First-principles data

With HSE06 on r²SCAN geometries, we obtain for an O atom (bonded to 3 Ga; 3.88 Å from the defect) at an O vacancy (charge 0; the missing O was bonded to 3 Ga; nearest metals Ga at 1.4 Å, Ga at 1.6 Å, Ga at 2.3 Å, Ga at 3.1 Å and Ga at 3.6 Å) in amorphous Ga2O3 (remark: such values missed their lab check; a learned potential made the glass) a C_Q(¹⁷O) of 6.35 MHz. Calculations on diffusion of interstitial Sn in moly disilicide (No. 139) with optB86b-vdW on r²SCAN geometries (remark: not checked against measurements) yield an activation energy for migration within the (001) plane of 2.54 eV.